DFT results

Compound  Symmetry  Theory  Result
ZrBr4  I4/mmm  r2SCAN+rVV10  lowest optic-mode frequency ω_opt,min -53 cm-1; top of the phonon spectrum at Γ with the LO–TO correction applied 320 cm-1
MgSe₄SiTl₂  C2  r2SCAN+rVV10  net spin moment 0.00 μB per atom
Be₂PtRu  Fm3̄m  DFT (PBEsol)  mass density 12.11 g/cm3; total density of states (TDOS) at EF 0.71 per eV per atom
beta-Bi₂Pd  -  r2SCAN+rVV10  formation energy from the elements -0.17 eV atom⁻¹
scheelite-type HfSiO4  I41/a  hybrid DFT (HSE06)  calculated minimum direct band gap 6.89 eV
LaLuO₂Te  P4/nmm  r2SCAN+rVV10  formation energy from the elements -3.24 eV atom⁻¹
Y7Sc2Rh3Cu3  R3  DFT (r2SCAN)  average volume per atom 22.8 Å^3/atom
NaGa2  P6/mmm  DFT (PBE)  net spin moment 0.00 μB per atom
CRe₂  P6₃/mmc  DFT (r2SCAN)  mass density 18.48 g/cm3; cohesive energy Ec 7.65 eV atom⁻¹; total density of states (TDOS) at EF 0.24 per eV per atom
H₃Li₂Pd₃  I4/mmm  DFT (r2SCAN)  average volume per atom 9.8 Å^3/atom
ClGa₄P₃S  Pnma  r2SCAN+D4  formation energy from the elements -0.71 eV atom⁻¹
B₂DyRe  Pnma  DFT (r2SCAN)  average volume per atom 12.6 Å^3/atom